Calculated properties

Compound  Symmetry  Functional  Equilibrium crystal shape (ECS) elongation  Flatness of the Wulff construction  Average surface energy γ<sub>avg</sub> of the Wulff particle [J/m^2]  Formation energy of a 5 nm nanoparticle [eV per atom]  ECS sphericity
Fe<sub>7</sub>Al  I4/mmm, no. 139  r2SCAN+rVV10  1  1.04  2.737  0.150  0.97
Nb<sub>5</sub>B<sub>6</sub>  Cmmm, no. 65  r2SCAN+rVV10  1.02  1.04  3.43  -0.568  0.95